{"compound": "Ir(111)/Si-terminated 3C-SiC(111) coincidence interface containing Zr", "system": "area per solute 0.77 nm², supercell with 4:3 surface cells, rotation angle 30°, in-plane strains in SiC of 1.9% and 1.9%", "method": "r2SCAN", "remark": "not checked against measurements; an idealized interface, with no sites tried inside the SiC", "segregation energy from a substitutional site in bulk Ir (negative if bound) (most stable site) [eV]": -0.85}
{"compound": "theta-Al₂O₃", "system": "Si_Al center, Al site with 4 O ligands, mean bond length 1.77 Å, net spin moment 1 μB when the charge is 0 and 0 μB when it is -1", "method": "HISS", "remark": "one charge is never the lowest (negative U); this method missed its lab check", "transition level above valence band (0/-1) [eV]": 7.00, "transition level below conduction band (0/-1) [eV]": 0.83}
{"compound": "diffusion of the interstitial O along the coincidence interface of C54 TiSi2(001) with bcc Ta(110)", "system": "matched at 6:15 surface cells, rotated by 10.7°, Ta strained by 1.6% and 0.2%, with a the shortest axis and c the longest", "method": "RPBE", "remark": "the same calculation in r2SCAN missed its lab check; an idealized interface; the defect probably lies lower away from the interface", "migration barrier (along [110]) [eV]": 1.71, "migration barrier (in the plane, perpendicular to [110]) [eV]": 1.71, "migration barrier in the easiest direction minus the bulk's [eV]": 1.37, "migration barrier in the easiest direction minus the bulk's, plus the segregation energy [eV]": -1.18}
{"compound": "amorphous Ga-Zn mixed oxide with a molar Ga-to-Zn ratio of 5:1", "system": "Ga atom (bonded to 4 O at 1.83 to 1.86 Å) (the lower in coupling of 2 such), defect-free, melt-quenched sample 6", "method": "r2SCAN", "remark": "such values missed their lab check; a learned potential made the glass", "quadrupole coupling C_Q of ⁷¹Ga [MHz]": -12.5, "field-gradient asymmetry η": 0.51}